Simulation summary

According to r²SCAN, Li4Sn3Se8 (space group R-3m) has an atomic volume of 23.6 Å3/atom.
According to r²SCAN, ordered Mg0.75Zn0.25O (space group Cm) has an E_f of -2.56 eV per atom.
At the r²SCAN level, LaY3Mn4Si4 (space group P4mm) shows a modulus of elasticity in shear of 58 GPa and a Young's modulus of 140 GPa.
According to r2SCAN+rVV10, Mg2In2Te2Se3 (space group P-3m1) has a theoretical smallest direct band-gap energy Eg,dir of 1.82 eV.
According to RPBE, the (001) surface of HfMoAl (space group Cmcm) (slab: large) has a CO adsorption energy (RPBE) of -1.763 eV.
According to r2SCANh, RhSn7O16 (space group R-3) has an atomic volume of 10.8 Å3/atom.
At the r²SCAN level, Co13Au2 (space group P-1) shows an atomic volume of 12.0 Å3/atom.
At the r²SCAN level, Ru2Ir2PtB5 (space group Imm2) shows an atomic volume of 10.6 Å3/atom.
According to r²SCAN, the CuNiSe2 (10-1) surface (space group P-1) has an E_surf of 0.44 J/m2.
According to r2SCAN+rVV10, Bi2AsS (space group R-3m) has an atomic volume of 25.8 Å3/atom.
According to the study of adsorption in HSE06+D4 (starting from r2SCAN's structures), the AlSiCN (11-20) surface (space group P3m1) has an energy change on hydrogen adsorption using the HSE06 hybrid functional with Grimme's D4 dispersion of -0.71 eV.
According to r²SCAN, HfTi4N6 (space group Cmcm) has an atomic volume of 10.0 Å3/atom.